DFT results

Crystal & Space group & Method & Result \\
\hline
V$_{2}$SeS & P-6m2 & PET-MAD-S 1.6 (machine-learned potential) & Hill shear modulus 94.98 GPa; Hill-averaged Young's modulus 231.4 GPa; C$_{11}$ 210.1 GPa; C$_{12}$ 74.55 GPa; C$_{13}$ 95.72 GPa; C$_{33}$ 307.2 GPa \\
ScInN2 & C2/m & DFT-PBE & Hill shear modulus 105.6 GPa; Hill-averaged Young's modulus 264.5 GPa \\